1. Mn3Nb6O11 in #164: r2SCAN meta-GGA average volume per atom 12.2 Å³/atom
2. Pb9Ti7O32 in #42, ISPIN = 1: HSE06 hybrid DFT average volume per atom 12.2 Å³/atom
3. K3InP2 in #72: HSE06 hybrid DFT magnetic moment 0.00 Bohr magnetons per atom
4. PtSiSb in #61, interstitial hydrogen atom: a hydrogen-like model (on r2SCAN+rVV10's band mass) (remark: a hydrogen-like estimate) donor level below the CBM (HSE06) 0.01 eV, HSE06 energy separation between the deepest defect level and the nearest band edge 0.01 eV
5. Hf7TiO16 in P-1: r2SCAN meta-GGA formation energy -3.73 eV atom⁻¹
6. YZrN2 in R-3m, (10-14) surface: the study of adsorption in HSE06+D4 (starting from r2SCAN's structures) ΔE_ads of H (HSE06-D4) -0.16 eV
7. LiLa16Cu15Sb32 in I-42m: r2SCAN+rVV10 G-modulus 32 GPa, Young's modulus E 83 GPa
8. Cu2HgSnTeS3 in #8, interstitial hydrogen atom: r2SCAN, against HSE06's band edges H⁺ interstitial formation energy at the valence band edge 0.85 eV
9. (001)-oriented LaZn11 surface in #141: r2SCAN meta-GGA γ_surf 1.17 J/m2
10. (31-3)-oriented Mg2Ag5Zn5 surface in #12: r2SCAN+rVV10 (remark: perhaps lowered by a distortion) γ_surf 1.05 J/m2
11. α-PbO2-type MgF2: HSE06 hybrid DFT calculated Eg^dir 9.66 eV [measured: MgF2 (P42/mnm): band gap = 12.2 eV]
12. Cu24Ta8OSe31 in #160: r2SCANh magnetic moment 0.00 Bohr magnetons per atom
13. YInTe2 in R-3m: r2SCANh formation energy -1.20 eV atom⁻¹
14. Ag4Bi2O5 in #52: r2SCAN meta-GGA density 8.48 g cm⁻³, energy above the convex hull of competing phases 6 meV atom⁻¹, E_coh 3.42 eV atom⁻¹
15. HfSnO4 in Cmmm: r2SCAN meta-GGA calculated derivative of the energy gap with respect to ln V -7.89 eV, pressure coefficient of the energy gap (dE_g/dp) 37.0 meV per GPa, calculated change in the minimum direct gap per unit volumetric strain -7.89 eV
16. Sc10Ge3Sb3 in #38: r2SCAN meta-GGA formation energy -0.93 eV atom⁻¹
17. (100)-oriented orthorhombic Y2W3O12 surface: the study of adsorption in HSE06 (starting from r2SCAN's structures) HSE06 adsorption energy of OH 2.24 eV
18. (100)-oriented Y3InC surface in #221: r2SCAN meta-GGA γ_surf 1.25 J/m2
19. Ga3GeCN3 in Pm: HSE06 hybrid DFT calculated band gap 3.23 eV
20. Sr5Mn5O13 in #83: HSE06 hybrid DFT calculated band gap 1.99 eV
21. β-brass (CuZn), (110) surface: r2SCAN meta-GGA γ_surf 1.35 J/m2
22. Hf3Fe2Si3 in #63: r2SCAN meta-GGA maximum local magnetic moment 1.86 μ_B, magnetization 0.00 T, magnitude of the spin polarization at the Fermi level 0.00 %, energy by which FM order is favored over the best competing order -17 meV per magnetic atom
23. (001)-oriented CaNi2P2 surface in #139, ISPIN = 1: r2SCAN meta-GGA γ_surf 1.20 J/m2
24. ordered CuIn0.5Al0.5S2 in #82: HSE06 hybrid DFT magnetic moment 0.00 Bohr magnetons per atom